Computed values

crystal	symmetry	theory	result
Rb4RhAsCl12	P4/mmm	r²SCAN+rVV10	electric field gradient V$_{zz}$ at As -0.10 ×10²¹ V/m²; EFG asymmetry parameter η at the As site 0.00; As quadrupolar coupling constant C$_Q$ (absolute value) 0.717 MHz; highest zero-field quadrupole resonance frequency of the As nuclei 0.359 MHz
HfTiAs (hafnium titanium arsenide)	Pnma, no. 62	r2SCAN	electric field gradient V$_{zz}$ at Hf 4.42 ×10²¹ V/m²; EFG asymmetry parameter η at the Hf site 0.92; Hf quadrupolar coupling constant C$_Q$ (absolute value) 360 MHz; highest zero-field quadrupole resonance frequency of the Hf nuclei 70.2 MHz; electric field gradient V$_{zz}$ at Ti -1.73 ×10²¹ V/m²; EFG asymmetry parameter η at the Ti site 0.58